Calculated properties

## clean Ru(0001), reaction F* + SiMe3* → SiMe3F (ligand's removal by a reducing agent's fragment; following SiMe3F → SiMe3* + F*; the grafted Si is bonded to three Ru of the surface), 1.01 nm² cell
rev-vdW-DF2//r²SCAN+rVV10 results
remark: not checked against measurements
energy change of reaction, final state = separated products: 0.27 eV

## hexagonal La2O3 (space group P-3m1), Y on La's site next to interstitial H, charge +1, C1 symmetry, local vibrational mode: the 2nd highest of 3, a bend or wag of H across its bond to O
HSE06 at r²SCAN's lattice results
mode frequency (harmonic): 1111 cm⁻¹

## Si2N2O (space group Cmc21), F atom occupying an O lattice site next to a F atom occupying an O lattice site, in its lowest form at each charge
DD-r²SCAN results
remark: the pair may not be bound; not checked against measurements
algebraically smallest eigenvalue of P_ij, the elastic dipole tensor, in the +2 charge state with E_F at the valence-band edge (positive if the crystal expands): -10.8 eV
intermediate principal component of the defect elastic dipole in charge state +2, Fermi energy at the valence-band maximum, positive for a defect that expands the host: -0.9 eV
elastic dipole tensor, max. principal value (q = +2, E_F at VBM, > 0 for expansion): 2.8 eV

## (001)-(2×1) surface of Si, clean away from the reaction site, reaction SnCl3* → SnCl2* + Cl* (decomposition of an adsorbed fragment; the group's Cl moves to a surface Si atom that is three or more bonds from its site, and its Sn atom bonds to a surface Si atom that is three or more bonds from its site) at the two atoms of one dimer (Si-SnCl3 and Si-Cl), 2.36 nm² cell
r²SCAN+rVV10 results
remark: this method missed its lab check on barriers; a higher saddle may lie on the way; may be too high, as neighbouring dimers tilt alike at a saddle; the saddle covers only a later part of the step; the surface rearranged as it relaxed
activation energy from the start of the reaction path: 0.10 eV
overall energy barrier (largest rise from any state to a later one): 0.10 eV